Crystal & Case & Method & Remark & ⁷¹Ga QCC (C_Q) [MHz] & EFG tensor asymmetry \\
\hline
amorphous ternary oxide containing indium and gallium in a mole ratio of 3 to 1 & Ga atom (bonded to 5 O; to 4 O without the defect; 3.44 Å from the defect) at an O vacancy (charge +2; the missing O was bonded to 2 In and 2 Ga; nearest metals In at 2.2 Å, Ga at 2.4 Å, In at 2.5 Å, Ga at 2.6 Å and Ga at 3.4 Å) & r2SCAN & such values missed their lab check; a learned potential made the glass; includes a lasting rearrangement of the glass; the sign means little, as η is near 1 & -12.2 & 0.96 \\